Simulation summary

When Ba2MgF6 (space group P-3m1) is calculated with PET-MAD-S 1.6 (machine-learned potential), the lowest optical phonon at the zone centre (negative if imaginary) is -222.5 cm⁻¹.

We ran DFT (PBE) on monoclinic silver monoxide and found that its lowest optical phonon at the zone centre (negative if imaginary) is 53.01 cm⁻¹.

We ran DFT (PBEsol) on SiGe (space group Pmma) and found that its lowest optical phonon at the zone centre (negative if imaginary) is 93.10 cm⁻¹.

We ran MACE-MPA-0 (machine-learned potential) on tetragonal tungstic oxide (space group P4/nmm) and found that its lowest optical phonon at the zone centre (negative if imaginary) is -54.80 cm⁻¹.

When Sn2TiSiO8 (space group Cmm2) is calculated with DFT (PBEsol), the lowest optical phonon at the zone centre (negative if imaginary) is 130.4 cm⁻¹, the mean electronic relative permittivity is 5.008 and the long-wavelength refractive index (mean over directions) is 2.238.

When zirconium orthosilicate (space group F-43m) (-1.5% (110) biaxial strain, out-of-plane dimension fixed) is calculated with DFT (PBEsol), the lowest optical phonon at the zone centre (negative if imaginary) is -96.53 cm⁻¹.

We ran AM05 on L12 Cu3Ag (under biaxial strain of +2% in the (001) plane) and found that its lowest optical phonon at the zone centre (negative if imaginary) is 139.2 cm⁻¹.

We ran PBE+D3(BJ) on zinc-blende aluminium phosphide (space group F-43m) (under biaxial strain of +1.6% in the (001) plane) and found that its lowest optical phonon at the zone centre (negative if imaginary) is 435.5 cm⁻¹.